Compound  Space group  Case  Method  Substitution energy E_sub [eV]
Cu1 Nb2 Ni9  P4/mmm  Co replacing Cu (Co_Cu), 1 out of 4  DFT (r2SCAN)  0.18
half-Heusler TiPtGe  F-43m  Na substituting for Pt, 1 in 8  DFT (PBEsol)  6.44